Computed values

According to r2SCAN meta-GGA, Ca2SnGeSe4 (P2/m) ((001) plane strained biaxially by -2.25%) has a unit-cell edge length a of 7.074 Å, a unit cell dimension b of 4.080 Å, a lattice parameter c of 7.386 Å, a crystal density of 4.827 g/cm³, a mean NN distance of 2.915 Å and a distance from calcium to the closest atom in its first coordination shell of 2.905 Å.